First-principles data

the Σ51 (551)[1-10] symmetric tilt grain boundary in fcc Cu (pulled along its normal at 0 K with the lateral lattice held, 48-site bicrystal 2.5 Å across at its narrowest with boundaries 12 Å apart) was studied in RPBE (remark: not checked against measurements; the boundary rearranged before its highest stress), where its ITS change from bulk (same loading direction, primitive cell) equals -12.5 %.